r2SCAN+rVV10 gives a-Si₀.₆Na₀.₃₃B₀.₀₇O₁.₄₇ (remark: a learned potential made the glass) a longitudinal sound speed cL of 4.99 km/s and a transverse sound speed cT of 2.92 km/s. r²SCAN gives a-Ti₀.₇₅Si₀.₁₃W₀.₁₂O₂.₁₂ (remark: a learned potential made the glass) a zero-frequency dielectric constant of 19.812.